Calculated properties

DFT (r2SCAN) gives the Sc$_6$O$_5$N (110) surface (P4/mmm) a work function of 2.22 eV.